Simulation summary

MACE-MPA-0 (machine-learned potential) run on tetragonal In5CuYb (No. 123) finished: G_H = 19.78 GPa, Young's modulus E in the Hill approximation = 52.07 GPa, c11 = 74.20 GPa, c12 = 33.54 GPa, c13 = 35.25 GPa, c33 = 68.15 GPa